First-principles data

With DFT-HSE06, we obtain for Li2AlIrO4 (P2/m) a theoretical smallest direct gap of 3.733 eV.

Calculations on BiSb3S4Te2 (No. 8) with rVV10 yield a theoretical smallest direct gap of 0.556 eV.

With DFT-r2SCAN, we obtain for AlSb (No. 216) (-1% biaxial strain parallel to (111)) a theoretical smallest direct gap of 2.067 eV. Measurements on unstrained AlSb (zincblende, F-43m) find a smallest direct gap of 2.3 eV (295 K, critical point E0, electroreflectance).

Calculations on GaAl3N2P2 (No. 6) ([001] axis strained uniaxially by +1.5%) with evGW@r²SCAN yield a theoretical smallest direct gap of 2.209 eV.

Calculations on Si3Ge2Sn (No. 156) with HSE12 yield a theoretical smallest direct gap of 0.597 eV.

With r²SCAN+D3(BJ)-ATM, we obtain for Cs2RbTlCl4 (No. 139) (uniaxially strained by +2% along [001], zero transverse strain) a theoretical smallest direct gap of 4.409 eV.

With DD-PBE0, we obtain for NaLiRaSnSe4 (No. 82) (uniaxially strained by +3.6% along [001], zero transverse strain) a theoretical smallest direct gap of 3.343 eV.

Calculations on CsKRb2Mg4P4 (No. 107) (+1% biaxial strain parallel to (100)) with GW (G0W0 from r²SCAN) yield a theoretical smallest direct gap of 2.609 eV.

With DFT-PBEsol, we obtain for ordered MgS0.5Se0.5 (No. 115) (lattice fixed to that of Pt2SSe) (remark: doubtful: the gap is so narrow that the bands may be crossed or inverted) a theoretical smallest direct gap of 0.104 eV.

Calculations on MgLa2TiO6 (No. 12) ([001] axis strained uniaxially by +1.2%) with HISS yield a theoretical smallest direct gap of 5.721 eV.

Calculations on GeSiN2O (Cm) (+1.5% biaxial strain in the (001) plane, other dimensions held) with DFT-HSE06 yield a theoretical smallest direct gap of 5.215 eV.

With PBE0, we obtain for ordered PbS0.8Te0.2 (No. 166) (+1% biaxial strain parallel to (11-20)) a theoretical smallest direct gap of 1.498 eV, an energy relative to the unstrained cell of 1.720 meV/atom and a mean in-plane stress, positive in tension of 0.969 GPa.